DFT (r2SCAN) run on N32NiSi14Tc [P-1] finished: rigidity modulus = 329 GPa, E = 746 GPa
DFT (r2SCAN) run on NaTaS2 [P63/mmc] finished: rigidity modulus = 32 GPa, E = 83 GPa
DFT (r2SCAN) run on HfO10Sn4 [Pmma] finished: rigidity modulus = 100 GPa, E = 259 GPa
DFT (r2SCAN) run on GeHfIr [Pnma] finished: rigidity modulus = 96 GPa, E = 250 GPa
DFT (r2SCAN) run on AlMgPt2 [P4/mmm] finished: rigidity modulus = 80 GPa, E = 209 GPa
DFT (r2SCAN) run on Ba2IrO3 [Immm] finished: rigidity modulus = 52 GPa, E = 134 GPa
r²SCAN+rVV10 run on Be3Cl3PS2Si [C222] finished: rigidity modulus = 25 GPa, E = 61 GPa
DFT (r2SCAN) run on Ga4ScY [Imm2] finished: rigidity modulus = 56 GPa, E = 139 GPa